Calculated properties

## PbTiO<sub>3</sub> perovskite, (111) film at -2% biaxial strain, space group P1, pseudocubic axes a ≤ b ≤ c, single domain at 0 K and fixed strain
PBEsol results
remark: the same calculation in r2SCAN+rVV10 missed its lab check; functionals give different space groups; the cell is polar, so this may be a frozen ferroelectric's response
lowest principal static permittivity: 37.2
middle principal static permittivity: 224
highest principal static permittivity: 293

## clean β-Si<sub>3</sub>N<sub>4</sub>(0001) surface, N atom (in C6H17N2Si; bonded to 2 C and Si, and to Si of the surface; N-C 1.49 to 1.50 Å, N-Si 2.14 Å, N-surface Si 1.80 Å) of reacted SiMe2(NMe2)2 (split into C6H17N2Si (on N and Si) and H (on N)), areal coverage of 0.67 per square nanometer
PBEsol ΔSCF on r2SCAN+rVV10 geometries results
remark: not checked against measurements; the surface is metastable, as it has a lower form; other products may be lower
core-level N 1s binding-energy shift (relative to N bonded to 2 C and Si in gaseous SiMe2(NMe2)2): 1.44 eV

## hexagonal NbN (niobium(III) nitride) in P-6m2, oxygen diffusing interstitially, rate-limiting transition state for 3D diffusion, O with 1 N and 2 Nb neighbors
r²SCAN results
Bader charge of O: -1.01 e
Bader volume of O: 7.6 Å³

## amorphous In-Zn oxide (In:Zn = 5:1), O atom (bonded to 3 In; 2.61 Å from the defect) at two interstitial H from a split H2 (charge 0; as one H on metal and a hydroxyl; the metals nearest to either H are In at 1.8 Å, Zn at 2.3 Å, In at 2.6 Å, In at 2.8 Å and In at 3.2 Å)
r²SCAN results
remark: such values missed their lab check; a learned potential made the glass
quadrupole coupling C_Q of ¹⁷O: 4.54 MHz
field-gradient asymmetry η: 0.49

## unsupported 10-cation-layer (011) slab cleaved from ferroelectric o-ZrO<sub>2</sub> (Pca21), polar axis ∥ c, adsorbate-free
r2SCAN on r2SCAN+rVV10 geometries results
remark: not checked against measurements; includes the effect of the field from its faces' net charge; it may have no barrier to the lower form; only metastable
excess energy per surface area (mean of both faces, relative to the crystal): 1.854 J/m²
energy relative to the bulk monoclinic (P21/c) phase: 487.7 meV per cation

## sinoite (disilicon dinitride oxide), substitutional vanadium on the silicon site, global-minimum configuration found for each charge state
HSE06 results
remark: not checked against measurements
lowest principal value of the elastic dipole (positive if it expands the crystal) (charge +1, Fermi level at the valence band top): 1.0 eV
middle principal value of the elastic dipole (positive if it expands the crystal) (charge +1, Fermi level at the valence band top): 2.5 eV
highest principal value of the elastic dipole (positive if it expands the crystal) (charge +1, Fermi level at the valence band top): 3.4 eV

## monoclinic hafnium(IV) oxide in P2<sub>1</sub>/c, substitutional silver on the hafnium site (AgHf), charge 0, spin 1/2, about C1 symmetry, nucleus: O with 2 Hf at 2.07 to 2.10 Å and 1 O at 2.36 Å, with the most spin
HSE06 results
principal ¹⁷O hyperfine value (smallest in size): 72.0 MHz
principal ¹⁷O hyperfine value (middle in size): 74.1 MHz
principal ¹⁷O hyperfine value (largest in size): -282 MHz
core-polarization part of the isotropic ¹⁷O hyperfine coupling: 102 MHz

## BN in F-43m, C on B's site next to a vacancy of B, charge 0, Cs symmetry, atom: the defect's C, with 4 N as neighbours
PBEsol at r2SCAN's lattice results
single-atom (Einstein) wavenumber (stiffest axis, with all other atoms held): 977 cm-1

## amorphous Ta2O5, one triplet O2 molecule
transition-state theory on PBE0-D3(BJ) on r2SCAN+rVV10 geometries results
remark: not checked against measurements; a learned potential made the glass; the search can miss sites where the gas takes an electron or reacts; uncertain by an order of magnitude or more; a real film may be far more permeable; in some cells the barrier is only a lower bound for its path, or one of the path's saddles is unconfirmed, so the barrier may be too low, or a lower path may be missing, or the gas only turns or shifts at the saddle, or the top is approximate, as no saddle converged
log10 of the permeability in mol/(m s Pa) (dilute gas, 25 °C, median over 5 cells): -57.6
log10 of the permeability in mol/(m s Pa) (dilute gas, 200 °C, median over 5 cells): -42.2
log10 of the permeability in mol/(m s Pa) (dilute gas, 400 °C, median over 5 cells): -34.3

## oxidation by aqueous ClO⁻ of the Ge–Ge bond in germanium modeled as a Ge(GeH<sub>3</sub>)<sub>2</sub>(OH)–GeH<sub>3</sub> cluster, oxidation by a one-step mechanism, 1 mol dm⁻³ etchant, 3 explicit water molecules added
LC-ωPBE-D3(BJ)/SMD//B3LYP-D4 results
remark: this method missed its lab check
Gibbs energy of the reactant complex relative to the separated reactants (25 °C): 23.9 kJ/mol
Gibbs energy of the transition state relative to the separated reactants (2 Ge-O bonds form, Ge-Ge breaks and O-Cl breaks, 25 °C): 113.3 kJ/mol
Gibbs energy of the product complex relative to the separated reactants (25 °C): -325.7 kJ/mol

## the reaction ZrF4* + Al* → ZrF3* + AlF* on Al-terminated D023-ZrAl3(110)
rev-vdW-DF2 results
remark: this method puts whole depositions too far uphill
reaction energy (each species adsorbed separately): 1.01 eV

## NiSi2 in Fm-3m, Ta on Si's site, rich limits set by the pure elements or spontaneous vacancies, ignoring other compounds
r²SCAN results
remark: not checked against measurements
solution energy (Ni-rich, Ta from bulk Ta): 0.64 eV
solution energy (Si-rich, Ta from bulk Ta): 0.81 eV

## amorphous Ga-Zn oxide (Ga:Zn = 1:2), O atom (bonded to 1 Ga and 3 Zn; 3.25 Å from the defect) at an O vacancy holding one H (charge -1; as H on metal; the missing O was bonded to 4 Zn; nearest metals Zn at 1.7 Å, Zn at 2.0 Å, Zn at 2.3 Å, Zn at 2.7 Å and Zn at 3.3 Å)
HSE06 on r2SCAN geometries results
remark: such values missed their lab check; a learned potential made the glass; it may ionize in a larger cell; metals trap two of the electrons, and in HSE06 such forms are almost never as stable as charge +1; includes a lasting rearrangement of the glass
quadrupole coupling C_Q of ¹⁷O: -3.46 MHz

## lone Fe ad-atom directly on AlN(10-10), with no layer in between, no chemical reaction with the support
PBEsol results
remark: the same calculation in r2SCAN+rVV10 missed its lab check
binding energy against the free atom (positive if bound): 2.96 eV

## bare Si(111), with adatoms and rest atoms (2×2), etch step CH3F(g) → CH3 (on 1 Si) + F (on 1 Si) (CH3F breaking its C-F bond), 1.54 nm² cell
r2SCAN+rVV10 results
F-C distance at the transition state (a bond that the reaction breaks): 1.73 Å
lower bound on the transition state's imaginary frequency: 505 cm-1

## amorphous GaZnO_x (Ga/Zn = 2/1), O atom (bonded to 3 Ga and 1 Zn; 3.43 Å from the defect) at an O vacancy holding two H (charge +2; as one H on metal and a hydroxyl; the missing O was bonded to 2 Ga and 1 Zn; nearest metals Ga at 1.8 Å, Ga at 1.9 Å, Zn at 3.2 Å, Ga at 3.4 Å and Ga at 3.5 Å)
LAK on r2SCAN geometries results
remark: such values missed their lab check; a learned potential made the glass
quadrupole coupling C_Q of ¹⁷O: 2.75 MHz